{"compound": "Mg2N3P", "space_group": "Cmc2_1, No. 36", "system": "(100) in-plane biaxial strain of -1%", "method": "r2SCAN", "ΔE vs. the undeformed cell [meV atom⁻¹]": 1.995, "avg. in-plane stress (+ = tension) [GPa]": -2.971}
{"compound": "ZnO", "space_group": "P42/mnm", "system": "+2.4% uniaxial strain along [001]", "method": "rigid-ion Morse (force field)", "ΔE vs. the undeformed cell [meV atom⁻¹]": 2.074, "applied uniaxial stress (σ > 0 for tension) [GPa]": 2.262}
{"compound": "F6K3Zn", "space_group": "P-1, No. 2", "system": "+3% biaxial strain parallel to (001), zero out-of-plane strain", "method": "PET-MAD-S 1.6 (machine-learned potential)", "ΔE vs. the undeformed cell [meV atom⁻¹]": 7.406, "avg. in-plane stress (+ = tension) [GPa]": 2.243}
{"compound": "Ba5Te3SSe", "space_group": "Cm", "system": "+5.4% shear strain between [001] and [010]", "method": "PET-OMAD-S (machine-learned potential)", "ΔE vs. the undeformed cell [meV atom⁻¹]": 9.483, "shear stress τ [GPa]": 1.487}
{"compound": "BrCaI2K", "space_group": "P1, No. 1", "system": "(001) in-plane biaxial strain of +3%", "method": "r2SCAN", "ΔE vs. the undeformed cell [meV atom⁻¹]": 5.655, "avg. in-plane stress (+ = tension) [GPa]": 0.717}
{"compound": "As2CdMgP2Sn2", "space_group": "P1, No. 1", "system": "+1.5% axial strain in the [100] direction", "method": "PBEsol", "ΔE vs. the undeformed cell [meV atom⁻¹]": 0.831, "applied uniaxial stress (σ > 0 for tension) [GPa]": 0.689}
{"compound": "AlBN2", "space_group": "P3m1, No. 156", "system": "shear strain of +2.25% between the [11-20] and [1-100] directions", "method": "PBEsol", "ΔE vs. the undeformed cell [meV atom⁻¹]": 1.759, "shear stress τ [GPa]": 3.029}
{"compound": "GaInO7Zn4", "space_group": "P6_3/mmc, No. 194", "system": "(0001) in-plane biaxial strain of -2.4%", "method": "PBEsol", "ΔE vs. the undeformed cell [meV atom⁻¹]": 11.98, "avg. in-plane stress (+ = tension) [GPa]": -7.054}
{"compound": "SrAsH", "space_group": "P21/m", "system": "-0.8% biaxial strain in the (010) plane", "method": "LAK", "ΔE vs. the undeformed cell [meV atom⁻¹]": 0.701, "avg. in-plane stress (+ = tension) [GPa]": -0.595}
{"compound": "GaInS2Se", "space_group": "Cm, No. 8", "system": "(001) in-plane biaxial strain of +0.75%", "method": "PBEsol", "ΔE vs. the undeformed cell [meV atom⁻¹]": 0.515, "avg. in-plane stress (+ = tension) [GPa]": 0.448}
{"compound": "CdPb6STe6", "space_group": "R3m, No. 160", "system": "(0001) in-plane biaxial strain of +1.5%", "method": "MACE-MPA-0 (machine-learned potential)", "ΔE vs. the undeformed cell [meV atom⁻¹]": 2.690, "avg. in-plane stress (+ = tension) [GPa]": 0.856}
{"compound": "Sc3S4", "space_group": "I4/mmm", "system": "+0.8% biaxial strain in the (100) plane", "method": "PET-MAD-S 1.6 (machine-learned potential)", "ΔE vs. the undeformed cell [meV atom⁻¹]": 1.584, "avg. in-plane stress (+ = tension) [GPa]": 1.575}